First-principles data

* NbTlB2O6 (space group Pna21): DFT-r2SCAN frequency of the highest phonon mode 1510 cm^-1, highest longitudinal-optic mode frequency at the Brillouin zone centre 1510 cm^-1, first moment of the normalized phonon density of states 503 cm^-1, equivalent Debye temperature for the first phonon frequency moment 965 K, max. phononic bandgap width 121 cm^-1, phonon zero-point energy EZP 93.5 meV per atom